{"formula": "RuNiCu", "sg": "No. 156", "xc": "LDA", "density of states within about 0.2 eV of the Fermi level [states/eV per atom]": 1.200, "mean Fermi velocity [10⁵ m/s]": 2.954}
{"formula": "CrVO3", "sg": "R3", "case": "on the lattice of TiVO3", "xc": "PBE", "density of states within about 0.2 eV of the Fermi level [states/eV per atom]": 0.759, "spin polarisation near the Fermi level [%]": 12.94, "largest spin moment on one atom [μB]": 2.284}